Simulation summary

With GW (G₀W₀@r2SCAN), we obtain for Cd3Hg5O8 (space group P1) (at 6 GPa) a theoretical smallest direct gap of 1.446 eV.